First-principles data

compound; symmetry; case; method; energy of formation [eV per atom]; experimental value
gamma-Ti3O5; C2/c; -; r2SCAN+U; -3.21; Ti3O5 (α): formation enthalpy = -587.65 kcal/mol, or -3.1854 eV/atom (298 K)
CuZnCoFeS4; P-4m2; -; r2SCAN+rVV10; -0.41; -
BiNi3O6; Pc; -; r2SCAN+U+rVV10; -1.06; -
MgZrAs2Se6; R-3m; -; r2SCAN+rVV10; -0.80; -
Sn2C; P3m1; -; r2SCAN; 0.05; -
F2SSn; P1; -; r2SCAN+rVV10; -1.85; -
CoH4Na; Cmcm; -; r2SCAN; -0.08; -
Bi2CdMg2; P2/m; -; r2SCAN+rVV10; -0.19; -
CrO4Re; P-1; -; r2SCAN+U; -2.02; -
LaMoO4; P4/nmm; -; r2SCAN+U; -2.70; -
AgAuGeSr; Pmm2; -; r2SCAN; -0.55; -
FeNi2Pt2; Cmmm; -; r2SCAN; -0.18; -
K3MoO5; I4/m; -; r2SCAN+rVV10; -2.06; -
BeSn2N2; P21; -; r2SCAN+rVV10; -0.22; -
NiS3TeV; P4mm; -; r2SCAN+rVV10; -0.41; -
Li2Mn3SiO6; P31m; -; r2SCAN+U; -2.35; -
AgBiSeTe; R3m; -; r2SCAN+rVV10; -0.25; -
PdTe2; P6_3mc; -; r2SCAN; -0.31; PdTe2 (P-3m1): formation enthalpy = -75.75 kJ/mol (298.15 K, solution calorimetry)
RuScSn2; I4/mmm; -; r2SCAN; -0.43; -
Ba3CS; P-1; -; r2SCAN; -1.00; -
Ba5TbTe3; I4/mmm; -; r2SCAN; -1.38; -
Be3F12O16SeTe8; P1; -; HSE06+D3; -1.66; -
CoIr2S5; P6_3/mmc; -; r2SCAN+rVV10; -0.41; -
Al2BaO5Pd; Pc; -; r2SCAN; -2.65; -
InMgO2; Immm; -; r2SCAN; -2.10; -
Mo2NW; Pmma; -; r2SCAN; -0.21; -
FNbO; P2_1/c; no spin; r2SCAN; -2.62; -
AgF15Fe4Ni; P2_1/m; -; r2SCAN+U; -2.43; -
ordered B2SeS2; R-3; -; r2SCAN+rVV10; -0.15; -
AgGeSb2; P2_1/m; -; r2SCAN+rVV10; 0.07; -
SnIrTeSe6; P-3m1; -; r2SCAN+rVV10; -0.22; -
AsFe4Si3W4; P-43m; -; r2SCAN; -0.07; -